Calculated properties

nitrogen substituting for oxygen in amorphous InGaZnO$_{4}$, where the host O had one 1.83 Å bond to Ga and two bonds to Zn of 1.93 and 1.96 Å / DFT-r2SCAN (remark: a learned potential made the glass; not checked against measurements, and a related check on crystals missed; the RPA puts such levels lower in energy; one site in one model; includes a lasting rearrangement of the glass) / transition level below conduction band (+1/-1) 0.85 eV